formula	space group	system	method	remark	result
Ga9Sr5	R-3m	Y substituting for Sr (16-fold site), substituted fraction x = 1/10	r2SCAN+SOC	-	density of states N(E) averaged over approximately EF ± 0.4 eV 0.347 states/eV per atom
MgB4	Pnma	Br substituting for B (5-fold site), substituted fraction x = 1/32	HSE06	-	energy of substitution 5.69 eV
NaAsS2(001) slab	C2/c	d_slab = 8.2 Å	rev-vdW-DF2	doubtful: it includes the strain energy of another functional's geometry	surface energy 0.27 J m-2
Ga2CuLaMg(100) slab	I-4m2	d_slab = 4.3 Å	WC	-	theoretical band gap 0.00 eV
ZnCoRhTi(110) slab	F-43m	d_slab = 10.4 Å	HSE06	-	E_vac − EF 4.30 eV
Ti4NbGa3	I4/mmm	(100) surface, 8.7 Å film	PBEsol	-	theoretical band gap 0.00 eV
HfIn2O5(001) slab	Cmcm	d_slab = 10.7 Å	r²SCAN	-	electron affinity (EA) 3.74 eV
Ca3YAu4	Im-3m	Mg substituting for Ca, 1 in 12	LDA (VWN)	-	density of states N(E) averaged over approximately EF ± 0.4 eV 0.629 states/eV per atom
Ni2CoW	I-4m2	neutral Ni on the W site, relative to the pure elements, supercell of 32 atoms	r²SCAN	-	defect formation enthalpy ΔHf 0.96 eV
Al2TaSr3O9	P-3m1	Hf substituting for Sr (site 2 of 2), substituted fraction x = 1/9	HSE06	-	density of states N(E) averaged over approximately EF ± 0.4 eV 0.257 states/eV per atom
HgKS	C2/m	-	PBE0@PBE	-	theoretical smallest valence-to-conduction band gap at the same k-point 2.509 eV
Al3Ga2AgLi3	P-62m	-	PBEsol	-	volume 15.8 Å³/atom
ZnCd2S2Te(010) slab	Cm	d_slab = 4.1 Å	PBEsol	-	ionisation energy 5.77 eV
Sr3Pd4Sn7	P-1	-	r²SCAN	-	a-axis lattice constant 4.628 Å; cell parameter along the b axis 8.933 Å; unit-cell edge length c 9.134 Å
Ba2SrS3	-	(100) film, about 11 Å thick ({110} on the underlying cubic axes), with Ca for the outermost Ba	HSE06	-	electron affinity (EA) 2.26 eV
PtSSe	-	Cl substituting for Se in a sheet, substituted fraction x = 1/12	mBEEF	doubtful: a missing or small moment may come from starting with too little spin, or none	theoretical energy gap between occupied and unoccupied states 0.000 eV